Computed values

With r²SCAN+rVV10 shifted to the HSE06 gap, we obtain for trigonal PbMg₂Cl₆ in P3̄1m a direct optical absorption onset E_onset at 1 μm⁻¹ of 5.31 eV, a theoretical absorption edge offset above Eg of 0.05 eV, a direct optical absorption onset E_onset at 10 μm⁻¹ of 5.39 eV, a linear absorption coefficient (direct transitions, 589 nm) of 0.00 per μm and a photovoltaic efficiency limit of a 0.5 μm film from direct optical transitions of 0.0 %.

With r²SCAN shifted to the HSE06 gap, we obtain for orthorhombic Dy₃S₂Cl₅ in Pnma (remark: 4f levels left out) a direct optical absorption onset E_onset at 1 μm⁻¹ of 4.40 eV, a theoretical absorption edge offset above Eg of 0.09 eV, a direct optical absorption onset E_onset at 10 μm⁻¹ of 4.49 eV, a linear absorption coefficient (direct transitions, 589 nm) of 0.00 per μm and a photovoltaic efficiency limit of a 0.5 μm film from direct optical transitions of 0.0 %.

With r²SCAN shifted to the HSE06 gap, we obtain for Cs2Ac2Ti3O10 in I4/mmm a direct optical absorption onset E_onset at 1 μm⁻¹ of 4.12 eV, a theoretical absorption edge offset above Eg of 0.70 eV, a direct optical absorption onset E_onset at 10 μm⁻¹ of 4.65 eV, a linear absorption coefficient (direct transitions, 589 nm) of 0.00 per μm and a photovoltaic efficiency limit of a 0.5 μm film from direct optical transitions of 0.2 %.

Calculations on kyawthuite (bismuth antimonate) in C2/c with r²SCAN shifted to the HSE06 gap yield a direct optical absorption onset E_onset at 1 μm⁻¹ of 4.73 eV, a theoretical absorption edge offset above Eg of 0.43 eV, a direct optical absorption onset E_onset at 10 μm⁻¹ of 5.09 eV, a linear absorption coefficient (direct transitions, 589 nm) of 0.00 per μm and a photovoltaic efficiency limit of a 0.5 μm film from direct optical transitions of 0.0 %.

With r²SCAN+rVV10 shifted to the HSE06 gap, we obtain for monoclinic C₁₇H₁₃NO₂ in P2₁ a direct optical absorption onset E_onset at 1 μm⁻¹ of 2.79 eV, a theoretical absorption edge offset above Eg of 0.03 eV, a direct optical absorption onset E_onset at 10 μm⁻¹ of 2.88 eV, a linear absorption coefficient (direct transitions, 589 nm) of 0.00 per μm and a photovoltaic efficiency limit of a 0.5 μm film from direct optical transitions of 6.8 %.

With r²SCAN shifted to the HSE06 gap, we obtain for monoclinic lanthanum sulphate in C2/c a direct optical absorption onset E_onset at 1 μm⁻¹ of 7.59 eV, a theoretical absorption edge offset above Eg of 0.18 eV, a direct optical absorption onset E_onset at 10 μm⁻¹ of 7.68 eV, a linear absorption coefficient (direct transitions, 589 nm) of 0.00 per μm and a photovoltaic efficiency limit of a 0.5 μm film from direct optical transitions of 0.0 %.

With r²SCAN shifted to the HSE06 gap, we obtain for rhombohedral NaZnSc(SO₄)₃ in R3c a direct optical absorption onset E_onset at 1 μm⁻¹ of 6.63 eV, a theoretical absorption edge offset above Eg of 0.16 eV, a direct optical absorption onset E_onset at 10 μm⁻¹ of 6.81 eV, a linear absorption coefficient (direct transitions, 589 nm) of 0.00 per μm and a photovoltaic efficiency limit of a 0.5 μm film from direct optical transitions of 0.0 %.

With r²SCAN+rVV10 shifted to the HSE06 gap, we obtain for orthorhombic RbPu₂Cl₇ in Cmmm a direct optical absorption onset E_onset at 1 μm⁻¹ of 3.61 eV, a theoretical absorption edge offset above Eg of 0.17 eV, a direct optical absorption onset E_onset at 10 μm⁻¹ of 5.59 eV, a linear absorption coefficient (direct transitions, 589 nm) of 0.00 per μm and a photovoltaic efficiency limit of a 0.5 μm film from direct optical transitions of 0.7 %.